When the etch step (*Si)3Si(OCH3) + H2O(g) → (*Si)2Si(OCH3)(OH) + *SiH (H2O breaking the Si-Si back bond) on (111) surface of silicon with every outermost atom terminated by a single hydrogen atom (1.15 nm² surface cell) is calculated with RPBE//r²SCAN+rVV10 (remark: r2SCAN+rVV10 missed its lab check on barriers), the Ea (from the adsorbed state) is 2.15 eV, the E(TS) − E(separated reactants) is 2.12 eV and the reverse activation barrier is 1.58 eV.
We ran r²SCAN on an O atom (bonded to 3 Ga; 3.26 Å from the defect) at an O vacancy holding one H (charge +1; as H on metal; the missing O was bonded to 1 In and 2 Ga; nearest metals Ga at 1.7 Å, In at 2.2 Å, Ga at 2.4 Å, In at 3.2 Å and Ga at 3.6 Å) in a-InGaO (In:Ga = 1:2) (remark: such values missed their lab check; a learned potential made the glass) and found that its oxygen-17 quadrupolar coupling C_Q is 3.20 MHz and its asymmetry ηQ of the quadrupole coupling tensor is 0.78.
We ran r²SCAN on an In atom (bonded to 6 O at 2.06 to 2.54 Å) in In-Ga-Zn oxide (amorphous, 4:1:1 metal atomic ratio) (pristine structure from quench run 5) (remark: such values missed their lab check, which had only other elements; a learned potential made the glass) and found that its ¹¹⁵In NMR quadrupolar coupling parameter C_Q is -184 MHz and its asymmetry ηQ of the quadrupole coupling tensor is 0.38.
We ran HSE06 + transition-state theory with a kT/h prefactor on a regular bond between Si and O near the interface of monoclinic HfO2(001) on non-crystalline SiO2 (0.6 Å into the amorphous SiO2 from interface 1, total charge 0, reaction: Si-O + NH3 → Si-NH2 + H-O) (remark: one path at one site in one model; the bonds that change differ from those named; not checked against measurements) and found that its log10 kf (kf in s⁻¹, ZPE-corrected) at 125 °C is -7.2, its log10 kf (kf in s⁻¹, ZPE-corrected) at 400 °C is 1.3, its base-10 logarithm of the reverse rate constant (s⁻¹) including zero-point energy at 125 °C is -3.0 and its base-10 logarithm of the reverse rate constant (s⁻¹) including zero-point energy at 400 °C is 3.8.
We ran r²SCAN+rVV10 on the reaction C3H8(g) → CH(CH3)2* + H* (dissociative adsorption; CH(CH3)2 goes to the In adatom and H to the N rest atom) at an adatom and the nearest rest atom (bare In and bare N) on clean InN(000-1)-(2×2) surface with In adatoms (1.30 nm² surface cell) and found that its transition-state Bader charge of the reacting N atom is -1.27 e, its transition-state Bader charge of the reacting In atom is 0.97 e, its transition-state Bader charge of the reacting C atom is -0.04 e and its transition-state Bader charge of the reacting H atom is 0.21 e.
We ran PBEsol (partly with r²SCAN force constants) + T-matrix and Boltzmann transport on As_Zn in sphalerite zinc monoselenide (q = +1, defect density 1×10²⁰ cm⁻³, without phonon-carrier scattering) (remark: the same calculation in r2SCAN missed its lab check on dopants that give free carriers; the defect's scattering is probably a little low; from a small supercell, whose images affect the defect strongly) and found that its average rate of phonon scattering by defects at 0.5 THz is 0.36 ns⁻¹, its average rate of phonon scattering by defects at 1 THz is 13 ns⁻¹, its average rate of phonon scattering by defects at 1.5 THz is 100 ns⁻¹, its average rate of phonon scattering by defects at 2 THz is 41 ns⁻¹ and its average rate of phonon scattering by defects at 3 THz is 13 ns⁻¹.
When the reaction Ga(C2H5)3(g) → Ga(C2H5)2* + C2H5* (dissociative adsorption; Ga(C2H5)2 goes to the Sb atom and C2H5 to the In atom) at two bonded surface atoms (bare In and bare Sb) on clean InSb(110) (1.80 nm² cell) is calculated with r²SCAN+rVV10 (remark: this method missed its lab check on barriers), the Ea from the adsorbed state is 0.26 eV, the apparent activation energy (TS relative to the separated reactants) is -0.66 eV, the barrier for the reverse reaction is 0.37 eV and the Ea,overall (largest energy increase from any state to a later one) is 0.26 eV.
When Co(CO)3(NO) on Si-terminated CoSi2(111) with 8.1 H atoms per nm² preadsorbed (surface cell area 1.12 nm²) is calculated with optB88-vdW//rev-vdW-DF2 (remark: the same calculation in rev-vdW-DF2 missed its lab check on clean surfaces; the layer rearranges into a lower form than its reference), the chemisorption or physisorption energy (negative if bound) is -0.55 eV and the adsorption energy penalty vs. the clean surface (positive = weaker binding) is -0.03 eV.
We ran r²SCAN+rVV10 on an a-Si2N2O surface with 1.7 NH2, 3.4 OH and 3.4 NH per nm², after 5.1 HF per nm² have adsorbed (1.18 nm² surface cell) (remark: a rebuilt layer, which a real surface needn't reach; from a provisional projection; one patch of a glass that a learned potential made; the starting surface has a lower form) and found that its mean F-Si ICOHP for added fluorine bonded to 1 Si is -8.84 eV and its ICOBI bond index of the F–Si bonds, averaged over added F with Si coordination number 1 is 0.65.
When He migration by the interstitial mechanism in ZrSi2 in Cmcm (at the highest saddle for diffusion along [001], He next to 2 Zr and 4 Si) is calculated with r²SCAN (remark: rough, from a coarse k-mesh), the trace of the relaxation volume tensor is 9.8 Å^3.
When In-substituted Si3Ge (P-4m2, 3.12% of Ge atoms replaced, dopant density 3.8×10²⁰ cm⁻³) (ordered alloy, neutral dopants in a periodic supercell, undoped r2SCAN lattice parameters, without SOC) is calculated with r²SCAN (remark: the same calculation in HSE06 missed its lab check), the theoretical energy gap change due to doping, between the band edges of host character is -0.100 eV.
When W_Hf–Vac_Hf in ordered Hf0.5Zr0.5O2 in Pc (polar orthorhombic phase, Hf and Zr in alternate (001) planes, charge -3, spin 1/2, about C1 symmetry, nucleus: Zr with 7 O at 1.94 to 2.46 Å, 3.87 Å from the atom with the most spin) is calculated with HSE06 (remark: hardly checked against measurements for such a metal; the isotropic part lacks core polarization), the anisotropic component (A∥ − A_iso)/2 of the ⁹¹Zr hyperfine tensor is -0.63 MHz.
When a surface O atom (bonded to Ti, and to Ti of the adsorbate; 0.3 Å above the adsorbate-free surface's top heavy atom) beside the adsorbed product of the step O-Ti(OEt)3* + H2O → O-Ti(OH)(OEt)2* + EtOH (earlier: Ti(OEt)4 monomer binds at O-H and loses OEt as EtOH) on (001)-oriented anatase TiO2 after surface hydroxylation (4.7 × 10¹⁴ terminal OH groups/cm²) (0.78 nm⁻² coverage) is calculated with PBEsol ΔSCF on r²SCAN+rVV10 geometries (remark: its lab check passed, but had no case like this; the real surface's full reconstruction is left out; the product may have lower forms), the O 1s binding energy (referenced to the vacuum level of the adsorbate-free surface, calibrated to one measured line) is 535.42 eV and the O 1s binding energy shift relative to the substrate peak is -0.27 eV.
We ran HSE06 on V_O near the orthorhombic HfO2(100)/amorphous Al2O3 interface (within a-Al2O3, 1.3 Å beyond interface 1, first shell of 3 Al) (remark: one site in one model) and found that its net magnetic moment (spin only) in charge state +2 is 0.00 μB and its closest Al–Al distance across the vacancy at charge +2 is 4.82 angstrom.
We ran ωB97M-V/SMD//B3LYP-D4 on the second transition state in the aqueous cleavage of the Si-O bond of Si(OH)3-OGe(OH)3 (a cluster model of SiGe's oxide) by two HF (3 further explicit waters, etchant at 1 mol/L, its parts already together, associative path; at this point: Si-O breaks and H transfer) and found that its WBI(Si–O_leaving) is 0.19, its IAO partial charge of the central Si is 1.97 e and its IAO charge on the leaving O is -0.84 e.
When the gas-phase protolysis HfF4 + HN(CH3)2 → Hf(N(CH3)2)F3 + HF is calculated with ωB97M-V//ωB97X-D3(BJ) (remark: this method missed its lab check on transition metals' reaction enthalpies), the heat of reaction ΔH at 298 K is 103.2 kJ mol⁻¹, the ΔGr at 1 bar and 100 °C is 104.8 kJ mol⁻¹, the ΔGr at 1 bar and 200 °C is 105.7 kJ mol⁻¹, the ΔGr at 1 bar and 300 °C is 106.5 kJ mol⁻¹ and the ΔGr at 1 bar and 400 °C is 107.3 kJ mol⁻¹.
When a surface O atom (bonded to 3 In, and to Xe of the adsorbate; 0.1 Å above the adsorbate-free surface's top heavy atom) beside reacted XeF2 (split into FXe (on O) and F (on In)) on clean (111) facet of bixbyite-structured In2O3 (0.56 nm⁻² coverage) is calculated with r²SCAN ΔSCF on r²SCAN+rVV10 geometries (remark: its lab check passed, but had no case like this; other products may be lower), the O 1s binding energy (referenced to the vacuum level of the adsorbate-free surface, calibrated to one measured line) is 535.92 eV, the O 1s binding energy shift relative to the substrate peak is 0.98 eV, the O 1s CLS in the initial-state approximation, relative to the substrate peak is 0.94 eV and the final-state term of ΔEB(O 1s) relative to the substrate peak is 0.04 eV.
When Mg_Al–Y_Al in wurtzite aluminium nitride in P63mc (lowest-energy configuration for each charge state) is calculated with HSE06 (remark: not checked against measurements), the Ω_rel for q = -1 with EF at the valence-band maximum is 17.3 Å^3, the charge-state -1 relaxation volume, Fermi level pinned to the conduction band edge is 10.3 Å^3, the biaxial strain coefficient of the formation energy ((001) plane, tensile strain positive) in charge state -1, Fermi energy at the valence-band maximum is -542 meV/%, the strain derivative of the defect formation energy for uniaxial stress along [100] (tensile strain positive), charge state -1, EF at the VBM, minimum over defect orientations is -201 meV/% and the maximum strain derivative of the defect formation energy over orientations, uniaxial tension along [100], charge state -1, Fermi level at the VBM is -188 meV/%.
We ran rev-vdW-DF2 on adsorbed Ir(C2H4)2(acac) on the iridium (100) surface (acac: acetylacetonate) and found that its length of the C–H bond in the adsorbed state is 1.17 angstrom, its longest Ir–O bond in the adsorbed species is 2.21 angstrom and its longest C–O bond in the adsorbed species is 1.43 angstrom.
We ran r²SCAN+rVV10 on the band of the O-H stretch of OH bonded to Ga and Ti (one mode per cell) at the reacting site after the step O-H* + TiCl4 → O-TiCl3* + HCl on amorphous InGaZnO4 with 6.9 OH/nm² (cell area 1.2 nm²) (remark: one small patch, and a learned potential made the glass; the product may have lower forms) and found that its average length of the stretching bonds is 0.969 angstrom and its Cartesian IFC between the bonded atoms in the bond direction is 46.5 eV/Å².
When Al(CH3)2* → Al(CH3)* + CH3* on the Al/Rh-terminated RhAl(110) surface with 9.9 preadsorbed Al atoms/nm² (surface cell area 1.01 nm²) is calculated with rev-vdW-DF2 (remark: this method missed its lab check on clean surfaces' barriers; the saddle is mainly another motion than the bond's breaking), the intrinsic activation energy of the surface step, from the adsorbed reactant is 0.01 eV, the Ea of the reverse step, with the products adsorbed apart as the reference is 1.01 eV and the transition-state energy relative to that on the clean surface, both referenced to the gas phase is 0.14 eV.
We ran PBEsol ΔSCF on r²SCAN+rVV10 geometries on a C atom (bonded to 3 H and Al) of intact adsorbed AlMeCl2 on pristine Mo(110) (0.89 nm⁻² coverage) (remark: not checked against measurements; at best metastable, as a reacted form is lower; a charge-transfer final state, so the main line may lie higher) and found that its core-level C 1s binding-energy shift (relative to C bonded to 3 H and Al in gaseous AlMeCl2, after adding the adsorbate-free surface's work function) is -2.31 eV.
We ran B3LYP-D4/C-PCM on the second transition state (TS2) of Ge–Sn bond oxidation by H2O2 in water, GeH2(OH)–SnH3 GeSn model cluster (3 further explicit waters, etchant at 1 mol/L, multistep oxidation; at this point: Sn-O forms, Ge-Sn breaks and O-O breaks) and found that its length of the Ge–Sn bond to the leaving group is 2.701 angstrom and its absolute value of the imaginary frequency is 393 cm^-1.
We ran optB88-vdW//rev-vdW-DF2 on the reaction SiHCl3* → SiCl3* + H* on Ni-terminated δ-Ni2Si(100) (axes b < a < c) precovered with 2.9 PF3 per nm² (1.05 nm² cell) (remark: the same calculation in rev-vdW-DF2 missed its lab check on clean surfaces' barriers; the layer rearranges into a higher form than its reference, and a lower one may exist; an adsorbed state may be short-lived; it may split as it lands) and found that its intrinsic activation energy of the surface step, from the adsorbed reactant is 0.05 eV.
We ran r²SCAN-D4//ωB97X-D3(BJ) on the gas-phase dissociative ionization e⁻ + Mo(vtms)(CO)5 → Mo(CO)5⁺ + SiMe3(vinyl) + 2 e⁻ (vtms: vinyltrimethylsilane) (remark: not checked against measurements) and found that its 0 K thermochemical threshold energy is 9.73 eV.
We ran RPBE on F diffusion along the coincident-site Cu(111)/TaN(0001) heterointerface (N-terminated, WC-type TaN) (commensurate 4:3 interface supercell, rotated 30°, TaN strained -0.6%/-0.6%) (remark: the same calculation in r2SCAN missed its lab check; an idealized interface; some host atoms leave their sites in the lowest form) and found that its Em(F_i) along [-101] is 0.15 eV and its Em(F_i) along [1-21] is 0.15 eV.
We ran RPBE on r²SCAN geometries on Ag diffusing by the vacancy mechanism in cubic Nb (columbium) in Im-3m (substituting for Nb, as a complex with a vacant Nb site) (remark: the same calculation in r2SCAN missed its lab check on differences between solutes) and found that its intrinsic diffusion activation energy (equilibrium vacancies) is 3.19 eV and its activation energy of diffusion at a fixed vacancy concentration is 0.58 eV.
We ran r²SCAN+rVV10 on polar orthorhombic (Pca21) Hf0.5Zr0.5O2 with Ca on 6.25% of the cation sites and compensating vacancies on 3.12% of the O sites ((111) thin film, in-plane biaxial strain -2%, one Hf15Zr15Ca2O62 quasirandom supercell, homogeneous ferroelectric switching along the polar/spacer layer-exchange path) (remark: this method missed its lab check; real films switch at far lower fields) and found that its Ec (intrinsic, max. path slope, forward) is 9.4 MV/cm and its intrinsic coercive field from max. dE/dP along the path, backward switching is 4.0 MV/cm.
When the aqueous conversion of [Zr(C6H5O)(OH)3(H2O)2] (distorted octahedral, singlet, ligand bound by 1 phenolic O) to [Zr(C6H5O)(OH)3(H2O)3] (pentagonal bipyramidal, singlet, ligand bound by 1 phenolic O) (balanced by liquid water; ligand, in any protonation state: phenolate) is calculated with r²SCAN-D4/SMD//B3LYP-D4 with no outer waters (remark: not checked against measurements), the Gibbs energy change under standard-state conditions at 25 °C is 34.0 kJ mol⁻¹.
We ran B3LYP-D4/C-PCM on the third transition state in the aqueous cleavage of the Si-O bond of SiF3-OZr(OH)3 (a cluster model of a silicate of Zr) by water (3 further explicit waters, in pure water, associative path; at this point: Si-O forms) and found that its length of the Si–O bond to the leaving group is 1.768 angstrom, its absolute value of the imaginary frequency is 72 cm^-1, its length of the partially formed Si-O bond is 3.084 angstrom and its angle θ between the incipient bond and the bond to the leaving group (LG) is 80 °.
We ran r²SCAN on B on C's site next to B on C's site in 4H-SiC in P63mc (4H polytype, charge 0, on the C site with 4 Si at 1.89 Å) and found that its Bader charge of one Si atom 1.4 Å from the defect center is 2.27 e, its Bader charge of one Si atom 2.4 Å from the defect center is 2.59 e, its ⟨q_Bader⟩ over 3 Si atoms at 2.5 Å from the defect centre is 2.60 e, its ⟨q_Bader⟩ over 2 C atoms at 2.7 Å from the defect centre is -2.72 e, its ⟨q_Bader⟩ over 2 Si atoms at 3.3 Å from the defect centre is 2.47 e and its ⟨q_Bader⟩ over 2 C atoms at 3.5 Å from the defect centre is -2.73 e.
We ran r²SCAN + harmonic transition-state theory on an N vacancy close to the SiO2/GaN interface for the two polar orientations of GaN (0.7 Å into the GaN from interface 2, the N face, (000-1), of GaN against SiO2, total charge +2, reaction: H in the N vacancy → the vacancy + H on a nearby anion) (remark: one path at one site in one model; may include a change elsewhere in the stack; only H's modes are counted; no tunnelling; not checked against measurements) and found that its kH/kD for the forward reaction at 125 °C is 1.8, its kH/kD for the forward reaction at 400 °C is 1.5, its kr,H/kr,D at 125 °C is 4.2 and its kr,H/kr,D at 400 °C is 2.5.